* Ti3Ir3GeSi2 (space group P-6), (0001) in-plane biaxial strain of +2%: DFT (PBEsol) strain normal to the (0001) plane -1.796 %
* Ru2PtAg (space group P3m1), -1.5% biaxial strain in the (0001) plane: DFT (r2SCAN) strain normal to the (0001) plane 1.149 %
* WMoN2 (space group P63/mmc), (0001) in-plane biaxial strain of -1.5%: DFT (PBE) strain normal to the (0001) plane 0.830 %
* HfZrS4 (space group P-3m1), (0001) in-plane biaxial strain of +1.2%: PBE+D3(BJ) strain normal to the (0001) plane -0.486 %
* Sc2In2Al3N7 (space group R3m), (0001) in-plane biaxial strain of +3%: DFT (PBEsol) strain normal to the (0001) plane -1.186 %
* GeSiO4 (space group P63), (0001) in-plane biaxial strain of -0.5%: DFT (PBE) strain normal to the (0001) plane 0.149 %
* 1H-CaAlSi (space group P-6m2), +1.5% biaxial strain in the (0001) plane: DFT (PBE) strain normal to the (0001) plane -0.684 %
* Fe3GeS4O (space group P-6m2), (0001) in-plane biaxial strain of -1.2%: DFT (PBE) strain normal to the (0001) plane 1.493 %